Simulation summary

Q: What does GGA-PBE give for Bi2Y (Cmce) (+5.4% shear strain between [001] and [100])?
A: The D(E) averaged from about 0.4 eV below to about 0.4 eV above E_F is 0.439 states/eV per atom, the energy relative to the unstrained structure is 2.178 meV/atom and the shear stress is 0.267 GPa.

Task: estimate the MACE-MPA-0 (machine-learned potential) result for PtGe3S2Se2 (Imm2).
Answer: E_f -0.13 eV/atom

Task: estimate the HSEsol result for a sheet of GeS.
Answer: EA 4.26 eV

Q: What does r2SCAN meta-GGA give for phoenicochroite (Pb2CrO5)?
A: The minimum first-shell distance around Cr is 1.640 Å and the longest Cr bond length in the first coordination shell is 1.653 Å.